With PBEsol, we obtain for orthorhombic BaHOBr(010) surface [Pnma, No. 62] (6.5 Å slab) a surface energy per unit area of 0.36 J/m2.

With PET-OMat-S (machine-learned potential), we obtain for monoclinic V5Se2S2(001) surface [C2/m, No. 12] (6.4 Å slab) a surface energy per unit area of 0.52 J/m2.

With optB88-vdW, we obtain for D019 WIr3(0001) surface (4.4 Å slab) a surface energy per unit area of 2.79 J/m2.

With r2SCAN+SOC, we obtain for hexagonal Ta4CN3(11-20) surface [P-6m2, No. 187] (5.9 Å slab) a surface energy per unit area of 3.20 J/m2.

With PBEsol, we obtain for orthorhombic Fe2CoNi3(100) surface [Cmmm, No. 65] (6.9 Å slab) a surface energy per unit area of 2.80 J/m2.

Calculations on monoclinic CoNi4(100) surface [C2/m, No. 12] (7.1 Å slab) with MACE-MPA-0 (machine-learned potential) yield a surface energy per unit area of 2.73 J/m2.

Calculations on monoclinic Ta2W3Si10(100) surface [C2/m, No. 12] (12.5 Å slab) with WC (remark: doubtful: it includes the strain energy of another functional's geometry) yield a surface energy per unit area of 2.44 J/m2.

With PBEsol, we obtain for orthorhombic InNiO3(001) surface [Pnma, No. 62] (5.1 Å slab) a surface energy per unit area of 1.20 J/m2.

Calculations on tetragonal Zr2PdGa(110) surface [P4/mmm, No. 123] (10.7 Å slab) with r²SCAN yield a surface energy per unit area of 1.58 J/m2.

Calculations on orthorhombic V3Mo2Ru(010) surface [Cmmm, No. 65] (6.4 Å slab) with PET-MAD-S 1.6 (machine-learned potential) yield a surface energy per unit area of 2.88 J/m2.

Calculations on hexagonal KLuO2(11-20) surface [P63/mmc, No. 194] (8.4 Å slab) with HSE06 yield a surface energy per unit area of 1.12 J/m2.

With PET-OMat-S (machine-learned potential), we obtain for the (001) surface of Ti3Cr2N5 [Immm] (21.9 Å film) a surface energy per unit area of 2.28 J/m2.

With AM05, we obtain for orthorhombic Au5Cu6Zn(001) surface [Immm, No. 71] (17.7 Å slab) (remark: doubtful: it includes the strain energy of another functional's geometry) a surface energy per unit area of 1.61 J/m2.

Calculations on the (100) surface of CdHg2Zn2Te5 [C2] (5.0 Å film) with HSE06 yield a surface energy per unit area of 0.27 J/m2.

Calculations on the (010) surface of MoNiB2 [P21/m] (4.5 Å film) with HSE06 (remark: doubtful: it includes the strain energy of another functional's geometry) yield a surface energy per unit area of 3.41 J/m2.

Calculations on monoclinic Nb2Co7(001) surface [C2/m, No. 12] (11.7 Å slab) with HSE06 (remark: doubtful: it includes the strain energy of another functional's geometry) yield a surface energy per unit area of 2.23 J/m2.

With TPSS, we obtain for the (11-20) surface of In2S3 [R-3c] (13.1 Å film) (remark: doubtful: it includes the strain energy of another functional's geometry) a surface energy per unit area of 0.45 J/m2.

Calculations on cubic neptunium dodecaboride(001) surface [Fm-3m, No. 225] (7.4 Å slab) with PBEsol yield a surface energy per unit area of 4.15 J/m2.

Calculations on tetragonal PtAg(110) surface [P4/nmm, No. 129] (7.9 Å slab) with HSE06 (remark: doubtful: it includes the strain energy of another functional's geometry) yield a surface energy per unit area of 1.36 J/m2.

Calculations on hexagonal V4GeSiN2(11-20) surface [P-6m2, No. 187] (5.9 Å slab) with r2SCAN+D3(BJ)-ATM+SOC (remark: doubtful: it includes the strain energy of another functional's geometry) yield a surface energy per unit area of 2.29 J/m2.

Calculations on the (101) surface of Zr2Sn [I4/mmm] (13.8 Å film) with GAM (remark: doubtful: it includes the strain energy of another functional's geometry) yield a surface energy per unit area of 2.09 J/m2.

Calculations on tetragonal Mg2LaZn4(100) surface [I4/mmm, No. 139] (3.5 Å slab) with HSE06 (remark: doubtful: it includes the strain energy of another functional's geometry) yield a surface energy per unit area of 1.05 J/m2.

With r²SCAN, we obtain for orthorhombic barium zincate(100) surface [Pna21, No. 33] (12.6 Å slab) a surface energy per unit area of 0.54 J/m2.

Calculations on orthorhombic HfIn2(010) surface [Cmmm, No. 65] (20.2 Å slab) with r2SCAN+SOC (remark: doubtful: it includes the strain energy of another functional's geometry) yield a surface energy per unit area of 1.19 J/m2.

Calculations on tetragonal Cd2SnSiAs4(100) surface [I-4, No. 82] (9.0 Å slab) with PBEsol yield a surface energy per unit area of 0.68 J/m2.

With HSE12s, we obtain for orthorhombic Zr5In(100) surface [Cmmm, No. 65] (6.6 Å slab) (remark: doubtful: it includes the strain energy of another functional's geometry) a surface energy per unit area of 1.65 J/m2.

Calculations on tetragonal Sc4PS4(110) surface [I4/m, No. 87] (11.5 Å slab) with LDA (remark: doubtful: it includes the strain energy of another functional's geometry) yield a surface energy per unit area of 1.30 J/m2.

Calculations on the (10-10) surface of Y3PdIn2Al3 [P-62m] (18.5 Å film) with PET-OMat-S (machine-learned potential) yield a surface energy per unit area of 0.97 J/m2.

Calculations on orthorhombic InGa2AsSb2(100) surface [Imm2, No. 44] (8.6 Å slab) with PBEsol+D3(BJ) (remark: doubtful: it includes the strain energy of another functional's geometry) yield a surface energy per unit area of 0.78 J/m2.

With SOGGA, we obtain for rhombohedral Sc4Rh2AuCu(10-10) surface [R-3m, No. 166] (6.6 Å slab) (remark: doubtful: it includes the strain energy of another functional's geometry) a surface energy per unit area of 1.71 J/m2.

With r2SCAN+rVV10, we obtain for hexagonal MgScNi(10-10) surface [P-62m, No. 189] (12.1 Å slab) a surface energy per unit area of 1.43 J/m2.

Calculations on trigonal Ag3Cu2Al3(11-20) surface [P3m1, No. 156] (5.7 Å slab) with LDA (remark: doubtful: it includes the strain energy of another functional's geometry) yield a surface energy per unit area of 1.36 J/m2.